At the r2SCAN+rVV10 level, interstitial Ti in 2H-MoSe2 (P63/mmc) shows a closest titanium–selenium distance, charge state +2 of 2.57 Å and a closest titanium–selenium distance, charge state +1 of 2.57 Å.